Simulation summary

We ran GGA-PBEsol on NbGa (Cmmm, No. 65) and found that its bulk modulus is 158 GPa.